Computed values

Formula, Symmetry, System, Method, Remark, Result
TiV2NbO8, Pmmm, -, AM05+U, -, density of states within about 0.4 eV of the Fermi level 0.206 states/eV per atom; spin polarisation near the Fermi level 75.81 %; largest spin moment on one atom 1.431 μB
trigonal C5GeSi4Sn2, No. 156, -, r2SCAN meta-GGA, -, density of states within about 0.4 eV of the Fermi level 0.111 states/eV per atom
trigonal C6Ta5Zr, No. 164, +2% uniaxial strain along [11-20], r2SCAN+SOC, -, density of states within about 0.4 eV of the Fermi level 0.288 states/eV per atom
Mn5C2, C2/c, +3% biaxial strain in the (001) plane, DFT (PBE), -, density of states within about 0.4 eV of the Fermi level 1.149 states/eV per atom
cubic Co3InN, No. 221, spins alternating (111) planes, DFT (PBEsol), -, density of states within about 0.4 eV of the Fermi level 1.051 states/eV per atom; largest spin moment on one atom 0.479 μB; energy relative to the ferromagnetic start 34.49 meV per Co atom
monoclinic Co3RuSi8, No. 12, at 5 GPa, DFT (PBE), -, density of states within about 0.4 eV of the Fermi level 0.410 states/eV per atom
monoclinic C5Hf6, No. 12, on the lattice of Nb6C5, DFT (PBE), -, density of states within about 0.4 eV of the Fermi level 0.209 states/eV per atom
TaNbW2S8, P1, -1% biaxial strain in the (100) plane, GFN1-xTB (tight binding), "doubtful: the average over energy may be far from the value at the Fermi level itself, and can even change the other way", density of states within about 0.4 eV of the Fermi level 0.588 states/eV per atom
ZnMoS, Pnma, on the lattice of ZnBiS, DFT-LDA, -, density of states within about 0.4 eV of the Fermi level 0.500 states/eV per atom
tetragonal Be12Co, No. 139, -1% biaxial strain in the (001) plane, DFT (PBE), -, density of states within about 0.4 eV of the Fermi level 0.166 states/eV per atom
orthorhombic S8VW3, No. 25, +2.4% shear strain between [001] and [100], r2SCAN+rVV10, -, density of states within about 0.4 eV of the Fermi level 0.222 states/eV per atom
orthorhombic Al6CoPt5, No. 65, -, DFT (PBEsol), -, density of states within about 0.4 eV of the Fermi level 0.427 states/eV per atom; spin polarisation near the Fermi level -9.20 %; largest spin moment on one atom 0.708 μB
trigonal ordered PbGe2.5Si2.5, No. 156, "+1.6% biaxial strain in the (0001) plane, other dimensions held", DFT (PBE), -, density of states within about 0.4 eV of the Fermi level 0.102 states/eV per atom
trigonal Mo2Se3Sn2Te5, No. 156, -, DFT (PBE), -, density of states within about 0.4 eV of the Fermi level 0.354 states/eV per atom
MoVTi2Se8, P2/m, on the lattice of MoVSn2Se8, DFT (PBE), -, density of states within about 0.4 eV of the Fermi level 0.648 states/eV per atom; spin polarisation near the Fermi level 49.03 %; largest spin moment on one atom 1.410 μB
tetragonal Ba2Cu3LuO6, No. 123, -1.6% biaxial strain in the (001) plane, r2SCAN meta-GGA, "doubtful: the average over energy may be far from the value at the Fermi level itself, and can even change the other way", density of states within about 0.4 eV of the Fermi level 0.275 states/eV per atom
SnSi11, C222, +0.8% biaxial strain in the (001) plane, GFN1-xTB (tight binding), -, "density of states within about 0.4 eV of the Fermi level 0.510 states/eV per atom; energy relative to the unstrained cell 1.710 meV/atom; mean in-plane stress, positive in tension 1.959 GPa"
rhombohedral CoIr, No. 166, +2.4% uniaxial strain along [0001], r2SCAN meta-GGA, -, density of states within about 0.4 eV of the Fermi level 1.101 states/eV per atom; largest spin moment on one atom 1.926 μB
tetragonal Ba2MnO6Sc2, No. 139, -, DFT (PBE), doubtful, density of states within about 0.4 eV of the Fermi level 0.209 states/eV per atom; spin polarisation near the Fermi level -45.08 %
CuV2S4, Fd-3m, "-3% biaxial strain in the (110) plane, other dimensions held", r2SCAN meta-GGA, -, density of states within about 0.4 eV of the Fermi level 0.545 states/eV per atom; spin polarisation near the Fermi level 87.18 %; largest spin moment on one atom 1.509 μB
tetragonal ordered Zr0.25Ti0.75Se2, No. 115, -1% biaxial strain in the (100) plane, DFT (PBEsol), -, "density of states within about 0.4 eV of the Fermi level 0.435 states/eV per atom; energy relative to the unstrained cell 2.126 meV/atom; mean in-plane stress, positive in tension -1.395 GPa"
tetragonal BiLuPt, No. 129, -, DFT (PBEsol), doubtful, density of states within about 0.4 eV of the Fermi level 0.392 states/eV per atom
orthorhombic Ni3PtSi4, No. 36, "+1.6% uniaxial strain along [010], other dimensions held", DFT (PBE), -, "density of states within about 0.4 eV of the Fermi level 0.316 states/eV per atom; energy relative to the unstrained cell 2.504 meV/atom; uniaxial stress, positive in tension 3.873 GPa"
trigonal Al6N5P, No. 156, -1% biaxial strain in the (0001) plane, DFT (PBEsol), -, "density of states within about 0.4 eV of the Fermi level 0.098 states/eV per atom; energy relative to the unstrained cell 2.589 meV/atom; mean in-plane stress, positive in tension -3.277 GPa"
orthorhombic PdS2, No. 61, -, r2SCAN meta-GGA, -, density of states within about 0.4 eV of the Fermi level 0.133 states/eV per atom
tetragonal Mn3NPt, No. 115, -2.4% biaxial strain in the (001) plane, DFT-LDA, -, density of states within about 0.4 eV of the Fermi level 0.967 states/eV per atom; largest spin moment on one atom 2.379 μB
hexagonal HfN2V, No. 174, -, DFT (PBEsol), -, density of states within about 0.4 eV of the Fermi level 0.429 states/eV per atom
monoclinic CNNbTi, No. 8, -0.75% biaxial strain in the (001) plane, DFT (PBE), -, density of states within about 0.4 eV of the Fermi level 0.339 states/eV per atom
WMo7N8, P2/m, "+1% biaxial strain in the (100) plane, other dimensions held", DFT (PBE), -, "density of states within about 0.4 eV of the Fermi level 0.498 states/eV per atom; energy relative to the unstrained cell 5.254 meV/atom; mean in-plane stress, positive in tension 8.462 GPa"
trigonal AlHfN3Zr, No. 156, -, r2SCAN meta-GGA, -, density of states within about 0.4 eV of the Fermi level 0.163 states/eV per atom
In3Au2AlSb6, C222, on the lattice of In3Ga2AlSb6, DFT (PBEsol), -, density of states within about 0.4 eV of the Fermi level 0.473 states/eV per atom
Sr2FeO3F, P4/nmm, no spin, DFT (PBEsol), doubtful, density of states within about 0.4 eV of the Fermi level 0.596 states/eV per atom